First-principles data

[PBEsol] NbZrO4 in I4_1md, (110) face, film thickness 4.8 Å: electronic density of states near the Fermi level (within about 0.2 eV) = 0.320 states/eV per atom
[PBEsol] Mg2PtSn in P63/mmc, (0001) surface, 8.4 Å film (remark: doubtful): electronic density of states near the Fermi level (within about 0.2 eV) = 0.349 states/eV per atom
[r2SCAN] Pd12W in Im-3, (001) face, film thickness 3.7 Å: electronic density of states near the Fermi level (within about 0.2 eV) = 1.071 states/eV per atom
[optB86b-vdW+SOC] U2AsN2 in P-3m1, (11-20) face, film thickness 5.7 Å (remark: doubtful: the cells may be in different spin or electronic states, so their differences needn't come from the stated change): electronic density of states near the Fermi level (within about 0.2 eV) = 1.868 states/eV per atom, maximum atom-resolved spin moment = 1.094 Bohr magnetons, max. abs. orbital moment on a single atom = 1.493 Bohr magnetons
[HSE06] RhNb in Pmma, (100) face, film thickness 6.8 Å: electronic density of states near the Fermi level (within about 0.2 eV) = 0.903 states/eV per atom
[r2SCAN+D3(BJ)+SOC] Ga2Mg6N in Fm-3m, (111) face, film thickness 14.9 Å: electronic density of states near the Fermi level (within about 0.2 eV) = 0.429 states/eV per atom
[LDA] CrZrCN in R3m, (11-20) surface, 4.7 Å film (remark: not the ground state): electronic density of states near the Fermi level (within about 0.2 eV) = 0.512 states/eV per atom, spin polarization near EF = 12.62 %, maximum atom-resolved spin moment = 2.015 Bohr magnetons
[HSE06] InZr5 in Cmmm, (010) face, film thickness 6.8 Å: electronic density of states near the Fermi level (within about 0.2 eV) = 1.542 states/eV per atom